First-principles data

Q: What does r2SCAN meta-GGA give for the V(W)-Hᵢ associate in 2H-tungsten disulfide in #194 (2H polytype, at the measured lattice, charge 0, Cs symmetry, local vibrational mode: the 3rd highest of 3, a bend or wag of H across its bond to S)?
A: The share of the mode's kinetic energy (on the defect's H) is 0.95, the share of the mode's kinetic energy (on an S 1.35 Å from the defect's H) is 0.05 and the angle of the motion from the c axis (for the defect's H) is 89 degrees.

Q: What does r2SCAN meta-GGA give for La on Zr's site in ZrSiO4 in I41/amd (charge -1) (remark: such values missed their lab check)?
A: The initial-state O 1s binding-energy shift from the perfect crystal (mean over 4 atoms 2.3 Å from the defect's centre) is -0.74 eV and the initial-state O 1s binding-energy shift from the perfect crystal (mean over 4 atoms 2.5 Å from the defect's centre) is -0.60 eV.

Task: estimate the r2SCAN meta-GGA result for a regular aluminum–oxygen bond near the interface of Al₂O₃ on GaN(0001) (1.1 Å into the amorphous Al2O3 from interface 2, the N face, (000-1), of GaN against Al2O3, total charge 0, reaction: among the atoms of Al-O + HF, a step that breaks Al-O and O-H and forms Al-O and O-H) (remark: one path at one site in one model; a more direct path may be much lower; more than one step, with one saddle converged; only H's modes are counted; not checked against measurements).
Answer: zero-point correction to the forward barrier (with hydrogen) -0.079 eV, zero-point correction to the forward barrier (with deuterium) -0.056 eV, zero-point correction to the reverse barrier (with hydrogen) -0.065 eV, zero-point correction to the reverse barrier (with deuterium) -0.046 eV, zero-point correction to the reaction energy (with hydrogen) -0.015 eV and zero-point correction to the reaction energy (with deuterium) -0.010 eV

Task: estimate the r2SCAN meta-GGA result for the Mn(Ga)-S(N) associate in hexagonal gallium nitride (charge +1, Cs symmetry, atom: the defect's S, with 3 Ga and 1 Mn as neighbours).
Answer: single-atom (Einstein) wavenumber (stiffest axis, with all other atoms held) 376 cm-1, single-atom (Einstein) wavenumber (middle axis, with all other atoms held) 368 cm-1 and single-atom (Einstein) wavenumber (softest axis, with all other atoms held) 345 cm-1